Simulation summary

We ran RPBE//rev-vdW-DF2 on the adsorbed Ta(HBr)(NH$_2$)Br$_2$ species on the N-terminated (10-11) facet of ε-phase TaN (remark: the same calculation in rev-vdW-DF2 missed its lab check; some starts fell apart, so it may be short-lived) and found that its formation energy ΔE$_f$ with respect to solid tantalum and gaseous HBr, NH$_3$ and H$_2$ is -3.80 eV.
We ran optB88-vdW//rev-vdW-DF2 on adsorbed BCl$_2$ on W(110) (remark: the same calculation in rev-vdW-DF2 missed its lab check; some starts fell apart, so it may be short-lived) and found that its formation energy (gas-phase references: HCl, BH$_3$, H$_2$) is -3.31 eV.
We ran r2SCAN+rVV10//rev-vdW-DF2 on adsorbed CCCHCCHO on Cu(111) (remark: the same calculation in rev-vdW-DF2 missed its lab check) and found that its formation energy (gas-phase references: CH$_4$, H$_2$O, H$_2$) is 9.09 eV.
We ran HISS on O vacancy in the vicinity of the a-Al$_2$O$_3$/a-ZrO$_2$ interface (5.2 Å from interface 2 in a-Al$_2$O$_3$, coordinated by 3 Al, E$_F$ at the a-ZrO$_2$ VBM, chemical potential referenced to O$_2$ molecules) (remark: one site in one model; not checked against measurements) and found that its formation energy (q = +1) is 2.37 eV and its formation energy (q = 0) is 6.60 eV.
We ran HSE on O vacancy in the vicinity of the a-SiO$_2$/a-HfO$_2$ interface (5.5 Å into a-HfO$_2$ from interface 1, 3 Hf neighbors, E$_F$ = E$_{VBM}$(a-HfO$_2$), O$_2$ molecule reference) (remark: one site in one model; not checked against measurements) and found that its formation energy (q = +1) is 2.03 eV and its formation energy (q = 0) is 6.38 eV.
When one added water molecule (whole or as two hydroxyls) in amorphous InGaZnO4 of low density (4.75 g/cm³) (at a site beside a void where it rests at charge 0 as two hydroxyls, with O bonded to In at 2.08 Å, In at 2.10 Å, and O bonded to In at 2.03 Å, Fermi level at the conduction band minimum, against water vapour) is calculated with DD-PBE0 (remark: a learned potential made the glass; not checked against measurements, and a related check on crystals missed; without dispersion; one site in one model), the defect formation energy, q = 0 is -1.71 eV.
When Cl interstitial in amorphous In-Ga-O (In:Ga = 3:1) (site average, E$_F$ at the conduction-band edge, referenced to ½Cl$_2$) is calculated with DD-PBE0 (remark: a learned potential made the glass; not checked against measurements), the defect formation energy, q = -1 is -0.25 eV.
We ran optB88-vdW//rev-vdW-DF2 on cyclo[CH2CH2CH2CH2CH] adsorbed on Mo(111) (remark: the same calculation in rev-vdW-DF2 missed its lab check) and found that its formation energy relative to CH$_4$(g) and H$_2$(g) is 3.15 eV.
We ran rev-vdW-DF2 on adsorbed BF$_2$ on Ir(111) (remark: this method missed its lab check) and found that its formation energy (gas-phase references: HF, BH$_3$, H$_2$) is -3.79 eV.
When adsorbed CH$_2$CH on Co/Si-terminated CoSi$_2$(110) is calculated with RPBE//rev-vdW-DF2 (remark: the same calculation in rev-vdW-DF2 missed its lab check), the formation energy relative to CH$_4$(g) and H$_2$(g) is 2.16 eV.
When oxygen vacancy (V_O) in the vicinity of the Al$_2$O$_3$/GaN(0001) interface (depth 3.8 Å in a-Al$_2$O$_3$ from interface 2 with the N face (000-1) of GaN, site with 4 Al neighbours, E$_F$ = E$_V$(GaN), referenced to isolated O$_2$ molecules) is calculated with HISS (remark: one site in one model; not checked against measurements), the formation energy (q = +1) is 3.36 eV and the formation energy (q = 0) is 7.11 eV.
When O interstitial in 3:1:1 (In:Ga:Zn) amorphous In-Ga-Zn oxide (peroxide dumbbell when relaxed at charge 0, O–Ga 2.08 Å and O–In 2.11 Å at one end, O–In 2.18/2.24/2.43 Å at the other, ε$_F$ at CBM, vs. ½O$_2$) is calculated with HSE (remark: a learned potential made the glass; not checked against measurements, and a related check on crystals missed; a single hole may be bound too weakly; one site in one model; a lower form of another sort isn't counted), the defect formation energy, q = -1 is 0.40 eV.